{"formula": "substrate-free ultrathin HfO2 film (polar orthorhombic Pmn21 parent phase, (110) orientation, 5 cation layers)", "case": "2 oxygen per 47 Å² of each face exchanged for 2 fluorine apiece, indices for lattice parameters 3.4, 5.1 and 3.8 Å", "xc": "r²SCAN+rVV10", "remark": "not checked against measurements", "average Bader charge on the cations of cation plane 1, counting inwards from the surface (mean of the two sides) [e]": 2.69, "average Bader charge on the cations of cation plane 2, counting inwards from the surface (mean of the two sides) [e]": 2.66, "average Bader charge on the cations of cation plane 3, counting inwards from the surface (mean of the two sides) [e]": 2.66}
{"formula": "a free-standing (111) film of 5 cation layers cut from polar orthorhombic (Pca21) Hf0.5Zr0.5O2", "case": "polar axis c, Hf and Zr in alternate planes, with 1 H2O taken up on each face per 45 Å² cell", "xc": "r²SCAN+rVV10", "remark": "not checked against measurements", "average cation Bader charge in cation layer 1 (counted from the positive polar surface) [e]": 2.65, "average cation Bader charge in cation layer 2 (counted from the positive polar surface) [e]": 2.67, "average cation Bader charge in cation layer 3 (counted from the positive polar surface) [e]": 2.67, "average cation Bader charge in cation layer 4 (counted from the positive polar surface) [e]": 2.67, "average cation Bader charge in cation layer 5 (counted from the positive polar surface) [e]": 2.66}
{"formula": "Pca2_1 ZrO2 (110) slab in vacuum (5 cation layers)", "case": "polar axis along c, clean surfaces", "xc": "r²SCAN+rVV10", "remark": "not checked against measurements", "mean QTAIM charge of the cations in cation plane 1 from the surface with the higher vacuum level [e]": 2.59, "mean QTAIM charge of the cations in cation plane 2 from the surface with the higher vacuum level [e]": 2.66, "mean QTAIM charge of the cations in cation plane 3 from the surface with the higher vacuum level [e]": 2.68, "mean QTAIM charge of the cations in cation plane 4 from the surface with the higher vacuum level [e]": 2.67, "mean QTAIM charge of the cations in cation plane 5 from the surface with the higher vacuum level [e]": 2.59}